First-principles data

[PBEsol+U+SOC] BaSr2NiSi2O8 [P-3m1] (remark: doubtful): me* = 4.80 m_e
[DFT-LDA] GaLuB2O6 [R-3, no. 148]: me* = 0.66 m_e
[rMS-RPBEl] Pb2CdSe3 [P-3m1, no. 164]: me* = 0.23 m_e
[PBEsol+SOC] Cs2PdBr3Cl [Amm2] (remark: doubtful): me* = 1.27 m_e
[r²SCAN] AlRhZrMg [F-43m, no. 216]: me* = 0.83 m_e
[r²SCAN] PdBaF6 [Fm-3m, no. 225] (remark: doubtful): me* = 1.33 m_e
[TASK] ordered AlTe0.5S0.5 [C2/m, no. 12]: me* = 0.48 m_e
[HSE] ordered Ga0.25Al0.75As0.5Sb0.5 [P-4m2, no. 115]: me* = 0.14 m_e
[BLYP] VCu2AuSe4 [P-42m, no. 111]: me* = 1.70 m_e
[GLLB-SC] Sr3AsBr3 [Pm-3m, no. 221]: me* = 0.46 m_e
[SCAN+rVV10] Mg2BN2I [C2/c, no. 15]: me* = 0.31 m_e
[HSE] PbGeSTe [Cm, no. 8]: me* = 0.20 m_e
[GGA-PBEsol] CaSiPAs [I2_12_12_1, no. 24] (remark: doubtful): me* = 0.48 m_e
[HSE] ZnBa2O2Br2 [C2/m, no. 12]: me* = 0.38 m_e
[r²SCAN] FrCsAgInCl6 [F-43m]: me* = 0.30 m_e
[AK13] B7P3As2Sb2 [R3m, no. 160]: me* = 0.38 m_e
[MS-B86bl] TiAg2Se3 [Imm2, no. 44] (remark: doubtful): me* = 1.28 m_e
[GGA-PBEsol] Pb2AlNaO6 [R3, no. 146]: me* = 0.27 m_e
[PBEsol+U] Mg2CdZnTe4 [P3m1]: me* = 0.12 m_e
[r²SCAN] BiBaAsB2O7 [R3, no. 146]: me* = 0.73 m_e
[LMBJ] Hg2SiSeS3 [P1]: me* = 0.29 m_e
[GGA-PBEsol] CdAg2SiS2Se2 [Fmm2, no. 42]: me* = 0.11 m_e
[SCAN] ordered Cs0.75Rb1.25S [Pm, no. 6]: me* = 0.34 m_e
[r²SCAN] ordered KTe0.5S1.5 [Cc, no. 9] (remark: doubtful): me* = 1.15 m_e